{"compound": "Sr2PtAl", "space_group": "R3m", "system": "(11-20)-oriented surface, 8.7 Å film", "method": "MS-B86bl", "remark": "doubtful: it includes the strain energy of another functional's geometry", "E_surf [J m⁻²]": 0.61}
{"compound": "Cs3NaTe4", "space_group": "Immm", "system": "(100) surface, 8.6 Å film", "method": "SCAN+rVV10", "remark": "doubtful: it includes the strain energy of another functional's geometry", "E_surf [J m⁻²]": 0.27}
{"compound": "hcp Au", "space_group": "P6_3/mmc", "system": "(11-20)-oriented surface, 8.5 Å film", "lab value": "Au (Fm-3m): mean surface energy = 1.41 J/m² (near melting point)", "method": "HSE06 hybrid DFT", "remark": "doubtful: it includes the strain energy of another functional's geometry", "E_surf [J m⁻²]": 0.89}
{"compound": "LaScPd2Ga2", "space_group": "P-3m1", "system": "(10-10)-oriented surface, 3.8 Å film", "method": "mBEEF", "remark": "doubtful: it includes the strain energy of another functional's geometry", "E_surf [J m⁻²]": 1.47}
{"compound": "La3CoAl3Si2", "space_group": "P-62m", "system": "(10-10)-oriented surface, 12.2 Å film", "method": "DFT-LDA", "remark": "doubtful: it includes the strain energy of another functional's geometry", "E_surf [J m⁻²]": 1.19}
{"compound": "Ga2AlB2P5", "space_group": "Cm", "system": "(010)-oriented surface, 7.1 Å film", "method": "HSE06 hybrid DFT", "E_surf [J m⁻²]": 0.91}
{"compound": "YPtAl", "space_group": "Pnma", "system": "(010) surface, 4.4 Å film", "method": "r2SCAN meta-GGA", "E_surf [J m⁻²]": 1.54}
{"compound": "Hf5MoFe4", "space_group": "P4/mmm", "system": "(110) surface, 4.4 Å film", "method": "r2SCAN meta-GGA", "E_surf [J m⁻²]": 2.34}
{"compound": "CaCO3-IIIb", "system": "(010)-oriented surface, 12.1 Å film", "lab value": "CaCO3 (R-3c): surface energy = 0.23 J/m² (single crystal, solid-vapour)", "method": "HSE06 hybrid DFT", "remark": "doubtful: it includes the strain energy of another functional's geometry", "E_surf [J m⁻²]": 0.42}
{"compound": "LaPt2PdSi2", "space_group": "P-3m1", "system": "(11-20)-oriented surface, 10.5 Å film", "method": "r2SCAN+SOC", "E_surf [J m⁻²]": 1.48}
{"compound": "Nb2Ni7", "space_group": "C2/m", "system": "(001) surface, 5.9 Å film", "method": "r2SCAN+rVV10", "E_surf [J m⁻²]": 2.96}
{"compound": "In2B2PAs3", "space_group": "Cm", "system": "(010)-oriented surface, 3.7 Å film", "method": "DFT (PBEsol)", "E_surf [J m⁻²]": 0.29}
{"compound": "ZnAlPS", "space_group": "R3m", "system": "(11-20)-oriented surface, 5.7 Å film", "method": "PET-MAD-S 1.6+D3(BJ) (machine-learned potential)", "E_surf [J m⁻²]": 0.98}
{"compound": "Ta5Rh4Pd", "space_group": "P4/mmm", "system": "(110) surface, 8.0 Å film", "method": "r2SCAN meta-GGA", "E_surf [J m⁻²]": 2.73}
{"compound": "AgAsS", "space_group": "Pnma", "system": "(001)-oriented surface, 11.8 Å film", "method": "HISS", "remark": "doubtful: it includes the strain energy of another functional's geometry", "E_surf [J m⁻²]": 1.01}
{"compound": "ZrPdAg", "space_group": "P6_3/mmc", "system": "(11-20)-oriented surface, 9.4 Å film", "method": "MACE-MPA-0 (machine-learned potential)", "E_surf [J m⁻²]": 1.18}
{"compound": "Tl2HgGeTe4", "space_group": "I-42m", "system": "(100)-oriented surface, 4.2 Å film", "method": "DFT (PBEsol)", "E_surf [J m⁻²]": 0.25}
{"compound": "β-LiAlH4", "system": "(001)-oriented surface, 7.8 Å film", "method": "rev-vdW-DF2", "remark": "doubtful: it includes the strain energy of another functional's geometry", "E_surf [J m⁻²]": 0.25}
{"compound": "CuSn2", "space_group": "Fm-3m", "system": "(111) surface, 7.4 Å film", "method": "HSEsol", "remark": "doubtful: it includes the strain energy of another functional's geometry", "E_surf [J m⁻²]": 0.54}
{"compound": "La6In2N", "space_group": "Fm-3m", "system": "(111) surface, 11.6 Å film", "method": "HISS", "remark": "doubtful: it includes the strain energy of another functional's geometry", "E_surf [J m⁻²]": 0.84}
{"compound": "YbZnPb", "space_group": "P6_3mc", "system": "(10-10)-oriented surface, 12.2 Å film", "method": "r2SCAN meta-GGA", "remark": "doubtful", "E_surf [J m⁻²]": 1.05}
{"compound": "CrCo5", "space_group": "Cm", "system": "(010)-oriented surface, 3.7 Å film", "method": "MACE-MPA-0 (machine-learned potential)", "E_surf [J m⁻²]": 2.60}
{"compound": "Tl2HgBr4", "space_group": "C2/m", "system": "(100)-oriented surface, 11.8 Å film", "method": "HSE06 hybrid DFT", "E_surf [J m⁻²]": 0.12}
{"compound": "CaZn", "space_group": "R-3m", "system": "(11-20) surface, 8.7 Å film", "method": "HSEsol", "remark": "doubtful: it includes the strain energy of another functional's geometry", "E_surf [J m⁻²]": 0.80}
{"compound": "YNi2Ga", "space_group": "R-3m", "system": "(11-20) surface, 12.3 Å film", "method": "AM05", "remark": "doubtful: it includes the strain energy of another functional's geometry", "E_surf [J m⁻²]": 1.82}
{"compound": "Cs2Po5", "space_group": "C2/m", "system": "(001)-oriented surface, 15.9 Å film", "method": "HSEsol", "remark": "doubtful: it includes the strain energy of another functional's geometry", "E_surf [J m⁻²]": 0.17}
{"compound": "RhAgTe4", "space_group": "P2/m", "system": "(100)-oriented surface, 15.4 Å film", "method": "DFT (PBEsol)", "E_surf [J m⁻²]": 0.35}
{"compound": "Ti4Ru5Sn", "space_group": "P4/mmm", "system": "(110)-oriented surface, 6.5 Å film", "method": "DFT (PBEsol)", "E_surf [J m⁻²]": 2.43}
{"compound": "Rh5Pt2", "space_group": "I4/mmm", "system": "(001) surface, 13.4 Å film", "method": "HSE06 hybrid DFT", "remark": "doubtful: it includes the strain energy of another functional's geometry", "E_surf [J m⁻²]": 1.80}
{"compound": "MgHfAs2", "space_group": "R-3m", "system": "(10-10) surface, 6.6 Å film", "method": "r2SCAN meta-GGA", "remark": "doubtful: it includes the strain energy of another functional's geometry", "E_surf [J m⁻²]": 1.25}
{"compound": "LaIr2PdAl4", "space_group": "R-3m", "system": "(10-10)-oriented surface, 3.7 Å film", "method": "DFT (PBEsol)", "E_surf [J m⁻²]": 1.76}
{"compound": "FeCo3Pd2", "space_group": "P3m1", "system": "(11-20)-oriented surface, 6.5 Å film", "method": "PET-OMat-S (machine-learned potential)", "E_surf [J m⁻²]": 1.88}